Computed values

Q: What does HSE06 on r²SCAN geometries give for an O atom (bonded to 1 In, 1 Ga and 1 Zn; 3.19 Å from the defect) at an O vacancy holding one H (charge +1; as H on metal; the missing O was bonded to 1 In and 2 Zn; nearest metals Zn at 1.9 Å, Zn at 2.0 Å, In at 2.1 Å, In at 3.3 Å and Ga at 3.4 Å) in amorphous In-Ga-Zn-O (In:Ga:Zn = 3:1:2) (remark: such values missed their lab check; a learned potential made the glass)?
A: The quadrupole coupling C_Q of ¹⁷O is 5.85 MHz.

Task: estimate the r²SCAN-D4/SMD//B3LYP-D4 with 12 explicit outer waters result for the aqueous half-reaction [WO2F2(H2O)2] + H⁺ + e⁻ ⇌ [WOF2(OH)(H2O)2] (remark: the method's mean absolute error on like measurements is 0.30 V).
Answer: standard reduction potential vs SHE -0.84 V

Q: What does HSE give for a complex of Hf-site Lu and Hf-site W in monoclinic HfO2 [P21/c] (charge 0, spin 1/2, about C1 symmetry, nucleus: O with 1 W at 1.92 Å, 1 Hf at 2.10 Å and 1 Lu at 2.32 Å, 1.92 Å from the atom with the most spin)?
A: The isotropic ¹⁷O hyperfine coupling a is 0.50 MHz, the axial ¹⁷O hyperfine coupling b (A∥ = a + 2b) is -7.13 MHz, the quadrupole coupling eQVzz/h of ¹⁷O is -3.07 MHz, the field-gradient asymmetry η is 0.61, the net spin on the atom (in its Voronoi cell) is 0.041 electrons and the net p spin on the atom (in its PAW sphere) is 0.017 electrons.

Q: What does r²SCAN+rVV10 give for a 5-atom manganese nucleus on the clean TaC(100) surface (lowest heaped or upright form)?
A: The shortest Mn-Mn distance within the cluster is 2.62 Å, the shortest distance to a surface C atom is 1.97 Å, the net Bader charge on the cluster is 1.14 e, the net Hirshfeld spin moment on the cluster is 4.9 μB and the adhesion energy against the free cluster frozen in this shape (positive if bound) is 9.26 eV.

Q: What does r²SCAN on HSE06 geometries give for a complex of Si-site Al and Si-site Be in 4H-SiC (4H polytype, charge 0, spin 1/2, on the hexagonal site of Si and the quasi-cubic site of Si, about Cs symmetry, nucleus: C with 3 Si at 1.86 to 1.87 Å and 1 Be at 2.10 Å, with the most spin, mean of 2 alike) (remark: the ground state is unsure; may be spin-contaminated; in a test radical the isotropic part was over 25% off the all-electron value)?
A: The isotropic ¹³C hyperfine coupling a is 62.1 MHz and the axial ¹³C hyperfine coupling b (A∥ = a + 2b) is 30.7 MHz.

Task: estimate the binary-encounter-Bethe (BEB) theory on G0W0 levels//ωB97X-D3(BJ) result for gaseous SbF2Cl (name: chlorodifluoroantimony) (remark: not checked against measurements).
Answer: total electron-impact ionization cross section at 100 eV 9.08 Å², total electron-impact ionization cross section at 200 eV 7.55 Å², total electron-impact ionization cross section at 500 eV 4.61 Å² and total electron-impact ionization cross section at 1000 eV 2.84 Å²

Q: What does HSE06 on r²SCAN geometries give for an O atom (bonded to 2 In and 2 Ga; to 1 In and 2 Ga without the defect; 2.27 Å from the defect) at an O vacancy with one H 3.2 Å away (charge -1; as H on metal; the missing O was bonded to 1 In and 2 Ga; the metals nearest to the vacant site are In at 1.7 Å, Ga at 1.7 Å, Ga at 2.2 Å, Ga at 2.6 Å and Ga at 3.5 Å) in non-crystalline In-Ga oxide of metal composition In:Ga = 1:1 (remark: such values missed their lab check; a learned potential made the glass; metals trap two of the electrons, and in HSE06 such forms are almost never as stable as charge +1; includes a lasting rearrangement of the glass)?
A: The quadrupole coupling C_Q of ¹⁷O is -2.22 MHz.

Task: estimate the DD-PBE0 on HSE06 geometries result for a complex of Ga-site Al and Ga-site Mg in hexagonal GaN (charge 0, spin 1/2, about C1 symmetry, nucleus: Ga with 4 N at 1.90 to 1.96 Å, 1.9 Å from the atom with the most spin) (remark: may not be the lowest state of this charge; not fully relaxed; the cell is far too small for this state; the isotropic part lacks core polarization).
Answer: isotropic ⁶⁹Ga hyperfine coupling a -31.6 MHz and axial ⁶⁹Ga hyperfine coupling b (A∥ = a + 2b) 1.04 MHz

Task: estimate the ωB97M-V/SMD//B3LYP-D4 with no outer waters result for the aqueous [Mn(C2H7NO)(OH)(H2O)3]⁺ ion (octahedral, sextet, ligand bound by 1 alcohol OH and 1 amine N, protonated at coordinated alcohol O; ligand, in any protonation state: ethanolamine).
Answer: intrinsic atomic orbital charge on Mn 1.42 e, intrinsic atomic orbital charge on the ethanolamine ligand 0.18 e, mean intrinsic atomic orbital charge per water ligand 0.07 e, intrinsic atomic orbital charge on the hydroxide ligand -0.80 e, intrinsic atomic orbital charge on the most positive H 0.429 e and spin population on Mn 4.79

Q: What does optB88-vdW on rev-vdW-DF2 geometries give for an ordered monolayer of the carboxylic acid C13H23F3O2 (R-COOH → RCOO* + ½ H2, R = 12,12,12-trifluorododecyl) on bare TiN(100) (remark: this kind of calculation missed its lab check)?
A: The packing density with the lowest energy per molecule (out of 3.2, 3.74 and 4.48) is 4.48 molecules/nm².

Task: estimate the TASK result for the O interstitial at the SiO2/Si0.75Ge0.25(110) interface (Si0.75Ge0.25 strained to Si) (3.3 Å into the amorphous SiO2 from interface 1, bonded to 2 Si at charge 0, bonded to 2 Si at charge -2) (remark: one site in one model; shallow levels aren't counted; its rebonding leaves an atom further out short of a bond).
Answer: stable charge with the Fermi level at the VBM of Si0.75Ge0.25 0.00 e and stable charge with the Fermi level at the CBM of Si0.75Ge0.25 -1 e

Q: What does r²SCAN+rVV10//rev-vdW-DF2 give for CH3OH(ads) → CH3O(ads) + H(ads) on Me-amd-precovered (2.4 nm⁻²) Ru(10-15) (1.69 nm² cell, Me-amd: N,N'-dimethylacetamidinate) (remark: the same calculation in rev-vdW-DF2 missed its lab check on clean surfaces' barriers; any barrier to entering the layer is left out)?
A: The energy of the transition state relative to the gas-phase reactant is -0.18 eV.

Task: estimate the PBEsol on r²SCAN geometries result for an N vacancy (4.4 Å into the electrode from the electrode's outer plane; nearest its centre are Ta at 1.9 Å, Ta at 1.9 Å and Ta at 2.0 Å) in a stack of TaN(001)/a-SiO2/TaN(001) MIM structure with 4.0 added oxygen atoms per nm² (remark: atoms' shifts narrowly missed their lab check; one small model of the interface).
Answer: initial-state N 1s binding-energy shift caused by the defect (one atom 3.3 Å from the defect's centre, the lower in value of 2 sorts there) -0.05 eV and initial-state N 1s binding-energy shift caused by the defect (mean over 2 atoms 3.3 Å from the defect's centre, the higher in value of 2 sorts there) 0.08 eV

Q: What does ωB97M-V//r²SCAN+rVV10 give for the reaction O-H* + O-Fe(iPr-amd)* → (O)2Fe* + HiPr-amd (later ligand exchange; following O-H* + Fe(iPr-amd)2 → O-Fe(iPr-amd)* + HiPr-amd; the grafted Fe is bonded to one O of the surface; iPr-amd = N,N'-diisopropylacetamidinato) on amorphous SiO2 with 4.1 OH per nm² (1.45 nm² cell) (remark: not checked against measurements; may be largely strain; one patch of a glass that a learned potential made)?
A: The reaction energy (to the separated products) is 1.39 eV, the reaction energy (to the adsorbed products, before desorption) is -1.00 eV and the desorption energy of the gaseous product is 2.40 eV.

Q: What does LDA give for wurtzite AlN with In on 4.17% of the cation sites and La on 4.17% of the cation sites (stress-free, one quasi-random Al44In2La2N48 cell, uniform polarization reversal through the layered hexagonal structure) (remark: not checked against measurements)?
A: The switching barrier is 235.5 meV per formula unit, the energy of the reversed state relative to the start, with the dopants left in place is 1.6 meV per formula unit and the spontaneous polarization (half the charge switched along c) is 131.0 μC/cm².

Task: estimate the PBEsol on HSE06 geometries result for a complex of O-site F and Si-site P in sinoite (Si2N2O) (charge +1, spin 1/2, about C1 symmetry, nucleus: N with 1 P at 1.64 Å and 2 Si at 1.76 to 1.77 Å, 1.64 Å from the atom with the most spin).
Answer: isotropic ¹⁴N hyperfine coupling a 14.8 MHz, axial ¹⁴N hyperfine coupling b (A∥ = a + 2b) 5.40 MHz, quadrupole coupling eQVzz/h of ¹⁴N -2.52 MHz and net spin on the atom (in its Voronoi cell) 0.100 electrons

Task: estimate the PBEsol ΔSCF on r²SCAN+rVV10 geometries result for an O atom (bonded to C, and to Ti of the surface) of intact adsorbed Mo(CO)6 on bare, unpassivated (001) surface of the C54 polymorph of TiSi2 (coverage 0.64 per nm²) (remark: its lab check passed, but had no case like this; the thin slab distorts; the surface is metastable, as it has a lower form; at best metastable, as a reacted form is lower).
Answer: core-level O 1s binding energy (from the Fermi level, calibrated to one measured line) 532.43 eV

Q: What does HSE give for a Ga substitutional in cubic diamond (C) (charge 0, spin 1/2, about C3v symmetry, nucleus: C with 4 C at 1.52 to 1.56 Å, 4.17 Å from the atom with the most spin, mean of 3 alike)?
A: The isotropic ¹³C hyperfine coupling a is 2.53 MHz, the axial ¹³C hyperfine coupling b (A∥ = a + 2b) is 2.50 MHz, the net spin on the atom (in its Voronoi cell) is 0.016 electrons, the net s spin on the atom (in its PAW sphere) is 0.001 electrons and the net p spin on the atom (in its PAW sphere) is 0.011 electrons.

Task: estimate the ωB97M-V//ωB97X-D3(BJ) result for the gas-phase ligand exchange Pt(acac)2 + Al(CH3)2Cl → Pt(acac)Cl + Al(acac)(CH3)2 (acac: acetylacetonate) (remark: not checked against measurements).
Answer: reaction enthalpy at 298 K 12.7 kJ/mol, Gibbs energy of reaction at 100 °C and 1 bar -2.6 kJ/mol, Gibbs energy of reaction at 200 °C and 1 bar -7.0 kJ/mol, Gibbs energy of reaction at 300 °C and 1 bar -11.6 kJ/mol and Gibbs energy of reaction at 400 °C and 1 bar -16.2 kJ/mol

Q: What does HSE06-D3(BJ)//r²SCAN+rVV10 give for the reaction Cl* + H* → HCl(g) (recombinative desorption) at neighbouring atoms of two dimers in one row (Si-Cl and Si-H) on otherwise H-terminated Si0.25Ge0.75(001)-(2×1) (2.51 nm² cell) (remark: r2SCAN+rVV10 missed its lab check on barriers; a lower path may exist; one random arrangement of the alloy)?
A: The activation barrier is 3.01 eV, the reverse barrier (from the adsorbed products) is 0.08 eV and the overall barrier (largest rise from any state to a later one, desorption included) is 3.19 eV.

Q: What does transition-state theory with Eckart tunneling on PW6B95-D3(BJ)//ωB97X-D3(BJ) give for the protolytic ligand substitution of Co(CH2CHCH2)(CO)3(g) with HN(CH3)2(g) that produces Co(N(CH3)2)(CO)3(g) and releases CH3CHCH2(g) (remark: the same calculation in ωB97M-V missed its lab check on rates; needs a change of spin, so may be far slower)?
A: The log10 of the rate constant in cm³ molecule⁻¹ s⁻¹ (100 °C, triplet path, high-pressure limit) is -30.0, the log10 of the rate constant in cm³ molecule⁻¹ s⁻¹ (200 °C, triplet path, high-pressure limit) is -26.6, the log10 of the rate constant in cm³ molecule⁻¹ s⁻¹ (300 °C, triplet path, high-pressure limit) is -24.2 and the log10 of the rate constant in cm³ molecule⁻¹ s⁻¹ (400 °C, triplet path, high-pressure limit) is -22.4.

Q: What does LAK on r²SCAN geometries give for P63mc GaN containing 2.7×10²¹ cm⁻³ of Sn_N substitutional defects (6.25% of N sites) (periodic array of neutral dopants, at the undoped r2SCAN lattice, no spin-orbit coupling) (remark: not checked against measurements)?
A: The calculated mean energy of the third-lowest minority-spin impurity band in the gap (above the valence band edge) is 2.68 eV, the calculated bottom of the third-lowest minority-spin impurity band in the gap (above the valence band edge) is 1.82 eV, the calculated top of the third-lowest minority-spin impurity band in the gap (above the valence band edge) is 3.36 eV, the filling of the third-lowest minority-spin impurity band in the gap is 39 %, the share on Sn of the third-lowest minority-spin impurity band in the gap is 37 % and the share on Sn's neighbors of the third-lowest minority-spin impurity band in the gap is 28 %.

Task: estimate the PBEsol (partly with r²SCAN force constants) + T-matrix and Boltzmann transport result for Ga-site Ni in zinc-blende GaAs (neutral, 3 unpaired electrons, 1e20 defects/cm³) (remark: the same calculation in r2SCAN missed its lab check; leaves out scattering by the defect's spin or reorientation; from a small supercell, whose images affect the defect strongly; sensitive to a small gap between the defect's levels).
Answer: lattice thermal conductivity at 300 K (free paths limited by boundaries to 20 nm) 5.47 W/(m K), lattice thermal conductivity at 300 K (free paths limited by boundaries to 100 nm) 11.3 W/(m K) and lattice thermal conductivity at 300 K (free paths limited by boundaries to 1000 nm) 20.5 W/(m K)

Task: estimate the HSE06 ΔSCF on r²SCAN geometries result for a complex of Zr-site Al and Zr-site Ga in monoclinic ZrO2 (charge 0, atom: O with 1 O at 1.50 Å and 1 Al at 1.86 Å, 1.9 Å from the defect) (remark: such values missed their lab check).
Answer: core-level O 1s binding-energy shift (relative to the same site in the perfect crystal) 2.22 eV and core-level O 1s binding-energy shift (relative to the mean over O's sites in the perfect crystal) 1.97 eV

Q: What does RPBE//r²SCAN+rVV10 give for the reaction F(g) → F(surface) on ZrN(100) surface carrying 9.5 adsorbed fluorine atoms per nm², with no adsorbates beforehand (0.84 nm² cell) (remark: not checked against measurements; a rebuilt layer, which a real surface needn't reach; its electronic state is in doubt)?
A: The mean reaction energy (from zero up to this coverage) is -5.37 eV.

Task: estimate the HSE result for Mn_ad on free-standing ML 2H-MoS2 (remark: such sites, shapes and spins missed their lab check).
Answer: net spin moment (charge +2) 5 μB, distance from the Mn atom to its nearest neighbour, S (charge +2) 2.39 Å, height of the Mn atom above the sheet's outer atomic plane (charge +2) 1.50 Å, Bader charge of the Mn atom (charge +2) 1.30 e, net spin moment (charge +1) 6 μB and distance from the Mn atom to its nearest neighbour, S (charge +1) 2.61 Å

Task: estimate the HSE result for N on O's site next to Sc on Hf's site in HfZrO4 [Pc] (polar orthorhombic phase, Hf and Zr in alternate (001) planes, charge +1, spin 1/2, on the O site with 2 Hf and 1 Zr at a mean 2.11 Å, about C1 symmetry, nucleus: Sc with 6 O at 2.00 to 2.27 Å and 1 N at 2.08 Å, part of the defect, 2.08 Å from the atom with the most spin) (remark: transition-metal guests' couplings missed their lab check).
Answer: principal ⁴⁵Sc hyperfine value (smallest in size) -2.33 MHz, principal ⁴⁵Sc hyperfine value (middle in size) -10.9 MHz, principal ⁴⁵Sc hyperfine value (largest in size) -12.8 MHz and core-polarization part of the isotropic ⁴⁵Sc hyperfine coupling 0.43 MHz

Q: What does RPBE//rev-vdW-DF2 give for Si3H8* + Cl* ⟶ SiH3SiH2SiH2* + HCl* over the Si-terminated tetragonal-phase MoSi2(112) slab precovered with 8.1 Cl atoms per nm² (1.24 nm² cell) (remark: the surface itself rearranges; the layer has a lower arrangement that the search missed; the barrier may be too high, as the path starts above the reactants' lowest state; the layer rearranges into a higher form than its reference, and a lower one may exist; may include a further rebuilding of the surface)?
A: The activation barrier from the separately adsorbed reactants is 2.63 eV.

Q: What does RPBE on r²SCAN geometries give for dissolved Sc in Pd2Si [P-62m] (rich limits set by the pure elements or spontaneous vacancies, ignoring other compounds) (remark: the same calculation in r2SCAN missed its lab check)?
A: The equilibrium activation energy of diffusion by Pd vacancies, from its most stable site (Pd-rich) is 3.90 eV and the equilibrium activation energy of diffusion by Pd vacancies, from its most stable site (Si-rich) is 1.44 eV.

Task: estimate the rev-vdW-DF2 with spin-orbit coupling result for monolayer GaSe-type InTe on a polar α-In2Se3-type Ga2Se3 monolayer (√3×√3 on 2×2 cells, rotated by 30°, the polar layer strained to fit, the polar layer's dipole away from GaSe-type InTe, which lies on its sixfold side) (remark: not checked against measurements).
Answer: valence band offset (GaSe-type InTe's edge minus the polar layer's) 0.456 eV and valence band edge of GaSe-type InTe relative to the vacuum below the polar layer -4.466 eV

Task: estimate the ωB97M-V/SMD//B3LYP-D4 with no outer waters result for the aqueous equilibrium [Cr(C2H3O2)(H2O)5]²⁺ + C2H3O2⁻ ⇌ [Cr(C2H3O2)2(H2O)4]⁺ + H2O (ligand, in any protonation state: acetate) (remark: this method missed its lab check; the method's mean absolute error on like measurements is 9.3 log units).
Answer: log10 of the binding constant at 25 °C 11.8 and standard Gibbs energy of reaction at 25 °C -67.5 kJ/mol

Task: estimate the rev-vdW-DF2//r²SCAN+rVV10 result for the reaction O(surface) + Br2(g) → 2 Br(surface) + 1/2 O2(g) on initially bare (1-102) surface of α-Al2O3 after O → 2 Br exchange at 0.8 O sites per nm² (1.22 nm² cell) (remark: not checked against measurements).
Answer: mean reaction energy (from zero up to this coverage) 0.54 eV